{"compound": "bare Mo(110) versus amorphous Si3N4 with 4.3 NH2 and 4.3 NH per nm²", "system": "initial uptake of (diisopropylamino)silane after the inhibitor (dimethylamino)trimethylsilane (100 Pa; a full layer wherever it stays), precursor at 10 Pa", "method": "transition-state theory on rev-vdW-DF2//r2SCAN+rVV10 (no better than guessing on published processes)", "remark": "this method missed its lab check on sticking probabilities; first steps on ideal surfaces, not a film's selectivity; one patch of a glass that a learned potential made; the slab has a lower form; this approach missed its lab check on selectivity; uptake on Mo(110) may be too high; uptake on Si3N4 may be too low", "log10 of the uptake rate ratio of Mo(110) to Si3N4 at 150 °C": 13.3, "log10 of the uptake rate ratio of Mo(110) to Si3N4 at 250 °C": 12.0, "log10 of the uptake rate ratio of Mo(110) to Si3N4 at 350 °C": 11.1}